| compound | symmetry | system | method | remark | result | observed |
|---|---|---|---|---|---|---|
| TaNb5AsP5 | P1 | neutral vacancy on the P sublattice (V_P) (site 2 of 5), 48-atom cell | r²SCAN | - | mean outward NN displacement Δr around the defect 0.023 Å; greatest distance moved by any host atom 0.066 Å | - |
| intermetallic Ca2Pt3CuAl4 | P-4m2 | neutral Ca-on-Pt antisite (Ca_Pt) (5-fold site), 30-atom cell, from the pure elements | r²SCAN | - | ΔEf 4.39 eV | - |
| intermetallic Fe10GaSn5 | Immm | - | GGA-PBEsol | - | density of states N(E) averaged over approximately EF ± 0.4 eV 1.012 states/eV per atom; spin polarisation in the vicinity of the Fermi level -50.67 %; largest local magnetic moment (spin contribution) 2.577 μB | - |
| PbMgAsO4Cl | C2/c | - | r²SCAN | - | electron band mass 1.84 m0 | - |
| SiO2 | C2/m | Fe substituting for Si (site 1 of 3), 1 in 12 | HSE | - | calculated largest spacing between adjacent energy levels near the Fermi level 2.061 eV; calculated occupied-unoccupied gap 2.061 eV; total spin moment ms of the cell 4 μB; largest local magnetic moment (spin contribution) 3.232 μB | undoped SiO2 (quartz, P3121): band gap 9.0 eV (approximate) |
| LaCoBN | P4/nmm | Al on the B site (Al_B), 1 in 8 | HISS | - | density of states N(E) averaged over approximately EF ± 0.4 eV 0.081 states/eV per atom | - |
| ZrBr2I2 | C2/c | neutral Zr vacancy, 30-atom cell | HSE06+D3(BJ) | - | calculated occupied-unoccupied gap 1.389 eV | - |
| copper trifluoride | R-3c | Cd on the Cu site (Cd_Cu), 1 in 8 | LAK | - | calculated occupied-unoccupied gap 0.000 eV | - |
| K2TlSbCl6 | R3 | Bi on the Sb site (Bi_Sb), 1 in 4 | RS-DDH | - | calculated largest spacing between adjacent energy levels near the Fermi level 4.410 eV; calculated occupied-unoccupied gap 4.410 eV | - |
| Ca2CdI6 | P-31m | sheet, 4 layers | DFT-LDA | doubtful: the result may owe much to the strain of another method's geometry | valence band maximum below the vacuum level 6.68 eV | - |
| Cu3AgTiTe4 (copper silver titanium telluride) | I222 | - | GGA-PBEsol | - | median optical transition energy 2.432 eV; mixing energy relative to Cu4TiTe4 and Ag4TiTe4 in the I-42m structure 3.900 meV/atom | - |
| Mo5S3Se7 | Cm | two-dimensional (2D) nanosheet, 1 layer | PET-OMAD-S+D3(BJ) (machine-learned potential) | - | E_f -0.66 eV per atom | - |
| calcium wolframate | I41/a | - | PBEsol0 | - | calculated largest spacing between adjacent energy levels near the Fermi level 6.564 eV; calculated occupied-unoccupied gap 6.564 eV | - |
| HgZn3Te4 (mercury zinc telluride) | Cm | (010) face, 6.5 Å film | HSE | - | electron affinity (EA) 3.48 eV | - |
| D022 niobium trialuminide | - | Ni on the Nb site (Ni_Nb), 1 in 9 | r2SCAN+rVV10 | - | energy of substitution 1.91 eV | - |
| Hf4ZrCo5 | P4/mmm | - | MACE-MPA-0 (machine-learned potential) | - | C44 43.68 GPa; isotropic Poisson ratio (VRH) 0.351; isotropic aggregate VP 4.157 km/s; polycrystalline transverse sound velocity 1.991 km/s; θD from elastic constants 265.9 K | - |
| K2SnHfSe4 | P2/m | - | r²SCAN | - | length of lattice vector a 7.377 Å; cell length b 4.076 Å; c-axis lattice parameter 7.822 Å | - |
| SrNi2Ge2 | I4/mmm | - | vdW-DF2 | doubtful: it includes the strain energy of another functional's geometry | E_f -0.42 eV per atom | - |
| SrAuP (strontium gold phosphide) | Pmmm | Te on the P site (Te_P), 12.5% Te | r²SCAN | - | density of states N(E) averaged over approximately EF ± 0.4 eV 0.207 states/eV per atom | - |
| Rb2In2As2O | C2/m | - | GGA-PBEsol | - | electron band mass 0.13 m0 | - |
| intermetallic MgTaIrZn(110) | F-43m | 13.3 Å film | r2SCAN+SOC | - | γ_surf 1.86 J/m² | - |
| NaIrS2 (sodium iridium sulfide) | P-3m1 | (11-20) face, 9.1 Å film | GGA-PBEsol | - | valence band maximum below the vacuum level 4.46 eV | - |
| intermetallic RuCo2CuAl4 | R-3m | neutral vacancy on the Co sublattice (V_Co), 32-atom cell, from the pure elements | r²SCAN | - | ΔEf 0.64 eV | - |
| intermetallic PtAg2Cu3(110) | Pmmm | 8.8 Å film | r²SCAN | - | γ_surf 1.18 J/m² | - |
| CrPd2O6 (chromium palladium oxide) | C2/m | two-dimensional (2D) nanosheet, 2 layers | HSE | - | largest local magnetic moment (spin contribution) 1.846 μB | - |
| HfW2TiO8 (hafnium tungsten titanium oxide) | Imm2 | - | PBEsol+DMFT | - | maximum PM-phase persistent d-shell moment 0.140 μB; instantaneous d-shell moment (maximum over sites) 1.228 μB | - |
| Pt4S3Te5 | P3m1 | neutral vacancy on the Pt sublattice (V_Pt) (site 4 of 4), 36-atom cell, from the pure elements | optB88-vdW | doubtful: it includes the strain energy of another functional's geometry | ΔEf 3.17 eV | - |
| MgLa2CoC (magnesium lanthanum cobalt carbide) | P4/mmm | Si on the C site (Si_C), 1 in 6 | r2SCAN+rVV10 | - | density of states N(E) averaged over approximately EF ± 0.4 eV 0.661 states/eV per atom | - |
| HgSnSe | Cmme | neutral Sn vacancy, 24-atom cell | rev-vdW-DF2 | - | mean outward NN displacement Δr around the defect -0.028 Å; greatest distance moved by any host atom 0.211 Å | - |
| intermetallic Cr3Pd2 | I4/mmm | - | r²SCAN | - | length of lattice vector a 2.775 Å; c-axis lattice parameter 16.70 Å; volumetric mass density 9.526 g/cm³; ⟨dNN⟩ 2.495 Å; shortest interatomic contact 2.405 Å | - |
| intermetallic Pt4Pd4Bi | I4/mmm | neutral vacancy on the Pd sublattice (V_Pd), 27-atom cell, from the pure elements | GGA-PBEsol | - | ΔEf 0.94 eV | - |
| ferrous niobate(001) | C2/m | 17.9 Å film | LDA+U | - | electron affinity (EA) 3.24 eV | - |